Calculated properties

[rev-vdW-DF2] Mo(N(CH3)2)4 adsorbed on Mo(110) precovered with 3.4 N(CH3)2 per nm², slab cell with a surface area of 1.75 nm² (remark: this method missed its lab check on clean surfaces; an adsorbed state may be short-lived): weakening of adsorption relative to the clean surface (positive if weaker) = 3.14 eV
[r²SCAN+rVV10//rev-vdW-DF2] NH2 adsorbed on Ru(0001) precovered with 1.3 (Cp) per nm², 1.59 nm² cell (remark: the same calculation in rev-vdW-DF2 missed its lab check on clean surfaces; the clean surface's cell may differ in width): weakening of adsorption relative to the clean surface (positive if weaker) = 0.05 eV